Computed values

Sc$_{3}$Hf$_{4}$NbN$_{8}$ (R$\bar{3}$m, rhombohedral) by r2SCAN → d$_{NN}$(Hf–N) 2.22 angstrom, d$_{NN}$(Sc–N) 2.26 angstrom, d$_{NN}$(Nb–N) 2.28 angstrom
Ni$_{2}$ZnSn (Fm$\bar{3}$m, cubic) by r2SCAN → d$_{NN}$(Ni–Sn) 2.59 angstrom, d$_{NN}$(Ni–Zn) 2.59 angstrom